DFT results

Compound, Symmetry, System, Method, Result, measured
empressite (AgTe), -, r2SCAN+rVV10 optimized structure, "G₀W₀@r²SCAN, plus r²SCAN's shift by spin-orbit coupling", calculated energy gap 0.7 eV, band gap 0.73 eV (orthorhombic)
strontium nitrate, Pa-3, -, revTPSS, a 7.847 angstrom, "a = 7.83 Å (G2_1 type, cubic)"